First-principles data

Ta2W3 in P4/mmm, (101) surface, 12.5 Å film by optB88-vdW (remark: doubtful: it includes the strain energy of another functional's geometry) → γ_surf 3.77 J/m2
C40 TiSi₂ in P6₂22, (11-20) surface, film thickness 3.9 Å by PET-OMat-S (machine-learned potential) → γ_surf 1.67 J/m2
monoclinic Ag2 Pd5 in C2/c, (001) surface, film thickness 3.6 Å by rev-vdW-DF2 (remark: doubtful: it includes the strain energy of another functional's geometry) → γ_surf 1.70 J/m2
LaRhAsF in P4/nmm, (101) surface, 10.9 Å film by HSE06 (remark: doubtful: it includes the strain energy of another functional's geometry) → γ_surf 0.90 J/m2
hexagonal Ca6 Ni1 Sb2 in P-62m, (10-10) surface, film thickness 21.4 Å by SevenNet-l3i5 (machine-learned potential) → γ_surf 0.38 J/m2
Ta2MoGe2Si4 in C2, (001) surface, 13.2 Å film by PBEsol → γ_surf 2.14 J/m2
orthorhombic Nb1 Sb1 Zr1 in Pnma, (100) surface, film thickness 3.7 Å by HSEsol (remark: doubtful: it includes the strain energy of another functional's geometry) → γ_surf 2.19 J/m2
cubic Nb1 Ru1 Ta1 W1 in F-43m, (110) surface, film thickness 9.0 Å by r2SCAN+SOC (remark: doubtful: it includes the strain energy of another functional's geometry) → γ_surf 2.97 J/m2